When migration of F atoms through the bulk iridium lattice is calculated with GGA-PBEsol (remark: the same calculation in r2SCAN missed its lab check), the ΔE_sub of F relative to the most stable F state there is 0.00 eV, the E(F_Ir + V_Ir pair) − E(most stable F state there) is 0.64 eV and the ΔE(F_i) relative to the most stable F state there is 2.54 eV.